Computed values

Task: estimate the r²SCAN+U result for K2AgFeF6 (#148).
Answer: distance to the convex hull 6 meV/atom and crystal density 3.83 g/cc

Q: What does r²SCAN+U give for Sr10CuFe4O20 (I4/m)?
A: The Sr-4d N(EF) per eV per Sr atom is 0.005, the Cu-3d N(EF) per eV per Cu atom is 0.18, the Fe-3d N(EF) per eV per Fe atom is 0.11 and the O-2p N(EF) per eV per O atom is 0.073.

Task: estimate the DFT-HSE06 result for Ti2Te2S (#11).
Answer: calculated bandgap 0.00 eV

Q: What does r²SCAN+rVV10 give for Ca2IrB (R3m)?
A: The B0 is 58 GPa.

Q: What does DFT-r2SCAN give for Sc2ZrAg (#44)?
A: The scandium 3d occupation number per atom is 1.8, the normalized first moment of the occupied Sc 3d projected density of states about EF is -1.19 eV, the zirconium 4d occupation number per atom is 3.3, the normalized first moment of the occupied Zr 4d projected density of states about EF is -1.20 eV, the silver 4d occupation number per atom is 9.7 and the normalized first moment of the occupied Ag 4d projected density of states about EF is -5.37 eV.

Q: What does DFT-r2SCAN give for Sc4AgIn3 (#123)?
A: The ρλ along the worst axis is 20.0 ×10⁻¹⁶ Ω m².

Task: estimate the DFT-r2SCAN result for Li4Ba2GeSi (#25).
Answer: silicon 3p occupation number per atom 4.3 and normalized first moment of the occupied Si 3p projected density of states about EF -1.33 eV

Task: estimate the DFT-r2SCAN result for LaHo3S6 (P21/m).
Answer: K/G 2.09, longitudinal sound velocity 4.69 km/s, transverse sound velocity 2.53 km/s, average sound velocity 2.83 km/s, characteristic Debye temperature Θ 293 K and minimum lattice thermal conductivity 0.66 W/mK

Task: estimate the DFT-r2SCAN result for Ra2Os7O18 (#2).
Answer: ρλ along the worst axis 82.2 ×10⁻¹⁶ Ω m² and spin polarization of the current 3 %

Task: estimate the DFT-r2SCAN result for Sc2IrPdAl4 (Amm2).
Answer: mean Bader charge on scandium atoms 1.59 e, mean Bader charge on iridium atoms -4.36 e, mean Bader charge on palladium atoms -3.31 e and mean Bader charge on aluminum atoms 1.13 e

Task: estimate the r²SCAN+U result for PbMo3(BO3)4 (C2).
Answer: DOS effective mass md* of the conduction band 9.9 m_0, effective DOS Nc (T = 300 K) 7.8e+20 cm⁻³, separation between the lowest conduction band and the next one of the same spin 1.10 eV, mh* 11 m_0, effective hole mass for density of states calculations 11 m_0 and valence band effective density of states Nv at 300 K 9.7e+20 cm⁻³

Q: What does DFT-r2SCAN give for Hf2TiIn (#123)?
A: The Hf-site Vzz is -1.31 ×10²¹ V/m², the asymmetry parameter of the electric field gradient at Hf is 0.00, the Hf NQCC (absolute value) is 107 MHz, the highest nuclear quadrupole resonance frequency of hafnium is 22.9 MHz, the Ti-site Vzz is 4.28 ×10²¹ V/m² and the asymmetry parameter of the electric field gradient at Ti is 0.00.

Task: estimate the DFT-r2SCAN result for AgBiSn2S4 (#10).
Answer: elastic stiffness C46 9.9 GPa

Task: estimate the r²SCAN+rVV10 result for EuAuSb (#194).
Answer: normalized first moment of the occupied Sb 5s projected density of states about EF -10.20 eV, antimony 5p occupation number per atom 3.8 and normalized first moment of the occupied Sb 5p projected density of states about EF -3.30 eV

Task: estimate the DFT-r2SCAN result for Li3Pu3TaS8 (#166).
Answer: Li-site Vzz -0.03 ×10²¹ V/m², Ta-site Vzz -6.83 ×10²¹ V/m², asymmetry parameter of the electric field gradient at Ta 0.00, Ta NQCC (absolute value) 524 MHz and highest nuclear quadrupole resonance frequency of tantalum 112 MHz

Task: estimate the DFT-r2SCAN result for Fe14IrGe (#65).
Answer: mean Bader charge on iron atoms 0.11 e, mean Bader charge on iridium atoms -1.18 e and mean Bader charge on germanium atoms -0.32 e

Q: What does DFT-r2SCAN give for MgIrF6 (#148)?
A: The DOS effective mass md* of the conduction band is 7.2 m_0, the effective DOS Nc (T = 300 K) is 4.8e+20 cm⁻³, the separation between the lowest conduction band and the next one of the same spin is 2.90 eV, the ΔE from CBM to opposite-spin CBM is 2.61 eV, the mh* is 15 m_0 and the effective hole mass for density of states calculations is 19 m_0.

Task: estimate the DFT-r2SCAN result for MgZr2Ir2 (#71).
Answer: average Bader volume of Mg 5.8 Å3, average Bader volume of Zr 14.7 Å3 and average Bader volume of Ir 28.8 Å3

Task: estimate the DFT-r2SCAN result for NaCrTiS4 (Cm).
Answer: magnetization M 0.00 Bohr magnetons per atom

Task: estimate the DFT-r2SCAN result for WPt6Au (#123).
Answer: calculated bandgap 0.00 eV

Q: What does DFT-r2SCAN give for Hf6MoAl (#139)?
A: The mean Bader charge on hafnium atoms is 0.40 e, the mean Bader charge on molybdenum atoms is -1.43 e and the mean Bader charge on aluminum atoms is -0.83 e.

Q: What does DFT-r2SCAN give for TiTaMnRh (#99)?
A: The interband ε2 at 0.5 eV is 62, the interband ε2 at 0.75 eV is 38, the interband ε2 at 1 eV is 35, the interband ε2 at 1.25 eV is 27, the interband ε2 at 1.5 eV is 27 and the interband ε2 at 2 eV is 22.

Q: What does DFT-r2SCAN give for Dy2O2(CN2) (#164)?
A: The dysprosium 5d occupation number per atom is 1.2, the barycentre of the filled part of the Dy 5d band referenced to the valence band edge Ev is -2.91 eV, the carbon 2p occupation number per atom is 1.9, the barycentre of the filled part of the C 2p band referenced to the valence band edge Ev is -4.55 eV, the oxygen 2p occupation number per atom is 4.9 and the barycentre of the filled part of the O 2p band referenced to the valence band edge Ev is -2.13 eV.

Task: estimate the r²SCAN+rVV10 result for La5Au2N2 (#46).
Answer: elastic stiffness C11 93.4 GPa, elastic stiffness C12 64.3 GPa, elastic stiffness C13 56.6 GPa, elastic stiffness C22 99.7 GPa, elastic stiffness C23 53.7 GPa and elastic stiffness C33 96.8 GPa